DFT results

## AgCoGaO3 in Pmn21
PBE results
DOS within ~0.4 eV of EF: 0.468 states/eV per atom
spin polarization near the Fermi level: -86.53 %
highest spin magnetic moment among all atomic sites: 2.378 μ_B

## orthorhombic GaIn2P2As in No. 44, (010) surface, 18.4 Å film
rev-vdW-DF2 results
conduction band minimum below the vacuum level: 4.44 eV

## trigonal magnesium aluminium hydride in No. 164, atomically thin sheet, 2 layers
PBEsol+D3(BJ) results
valence band maximum below the vacuum level: 7.62 eV

## tetragonal EuSrGe4 in No. 119
r2SCAN results
net spin moment: 1.14 μB per atom

## Sn2S3Se in Cm
PBE+D3(BJ) results
cell parameter a: 24.35 Å
b-axis lattice constant: 3.711 Å
c-axis lattice parameter: 6.417 Å
theoretical density: 4.891 g/cc
mean nearest-neighbor separation: 2.607 Å
interaxial angle β in the conventional cell: 105.0 degrees

## monoclinic Al2GaAs2P in No. 8
PBE results
remark: doubtful
electron band mass: 0.35 m_0

## orthorhombic CuCoGe2 in No. 31, (100) surface, 8.7 Å film
PBEsol results
mean nearest-neighbor separation: 2.323 Å
film thickness (nucleus to nucleus): 6.970 Å
shortest interatomic contact: 2.269 Å

## trigonal Sn2GeSeTe2 in No. 156, (11-20) surface, 4.3 Å film
optB86b-vdW results
valence band maximum below the vacuum level: 4.84 eV

## α-mercury(I) molybdate in No. 15, atomically thin sheet, 2 layers
LDA results
theoretical band gap Eg: 2.09 eV

## PtAu in P-6m2, Hg substituting for Au, 1 in 18
PBE results
DOS within ~0.4 eV of EF: 0.529 states/eV per atom

## CoPtSi2 in Pmn21, (100) surface, 5.1 Å film
PBEsol results
DOS within ~0.2 eV of EF: 0.507 states/eV per atom

## rhombohedral YCuOS in No. 160, (11-20) surface, 11.4 Å film
HSEsol results
conduction band minimum below the vacuum level: 2.14 eV

## orthorhombic diantimony tritelluride in No. 62
PBE+D3(BJ) results
frequency of the lowest Γ-point optical mode (negative values denote imaginary frequencies): 12.07 cm-1

## tetragonal sodium octafluoroprotactinate in No. 139, oxygen-for-fluorine substitution, 12.5% O
HSE06 results
theoretical E_LUMO − E_HOMO: 3.155 eV
net spin magnetic moment per cell: 1 μ_B
highest spin magnetic moment among all atomic sites: 0.735 μ_B

## orthorhombic diantimony trisulfide in No. 62
LDA results
electron band mass: 0.53 m_0

## orthorhombic TiGeO4 in No. 65, (010) surface, 16.1 Å film
PBE0 results
theoretical direct band gap: 3.419 eV

## MgCdSe2 in R3m, (11-20) surface, 10.8 Å film
PBE+D3(BJ) results
conduction band minimum below the vacuum level: 4.04 eV

## Ca2Mn3O8 in C2/m
revPBE results
remark: doubtful: it includes the strain energy of another functional's geometry
E_form: -2.09 eV/atom

## Mg3CuAg4 in C222
PET-OMAD-S (machine-learned potential) results
mean atomic volume: 16.6 Å3/atom

## zinc-blende ZnSe in No. 216, (110) surface, 10.0 Å film
PBE results
remark: doubtful: it includes the strain energy of another functional's geometry
surface formation energy: 0.39 J/m²
observed: surface energy = 0.6 J/m² ((110) face, fracture energy, fracture experiments)

## TiHfO4 in F-43m, Ag substituting for Hf, 1 in 4
PBE results
remark: doubtful: it includes the strain energy of another functional's geometry
substitution energy: 13.40 eV

## orthorhombic SnTiPb2O6 in No. 38, neutral oxygen-site vacancy (site 2 of 5), 30-atom cell, from the pure elements
MACE-MPA-0+D3(BJ) (machine-learned potential) results
formation enthalpy: 3.24 eV

## rhombohedral ZnMgGe2O6 in No. 146, gallium-for-zinc substitution, 1 in 4
PBE results
cell parameter a: 5.054 Å
c-axis lattice parameter: 14.02 Å
average bond length at the dopant site (3 nearest neighbors): 1.975 Å
relative change in mean atomic volume: 1.176 %

## iron monosulfide, atomically thin sheet
r2SCAN results
workfunction: 4.95 eV